Simulation summary

TiTaGe2Si2 in F222 by TPSS → volume 15.0 Å³ per atom
monoclinic ordered Ge0.75Si0.25O2 in P2, -2.25% biaxial strain in the (100) plane by PET-OMAD-S (machine-learned potential) → volume 8.6 Å³ per atom
monoclinic ZrS3 (zirconium trisulfide) in P2_1/m, -1% biaxial strain in the (001) plane by GFN1-xTB (tight binding) (remark: doubtful: it relaxed to a cell whose proportions differ from the given one's by over 8%) → volume 18.7 Å³ per atom
tetragonal ClSbSr2 in P4/mmm by DFT-PBE → volume 35.4 Å³ per atom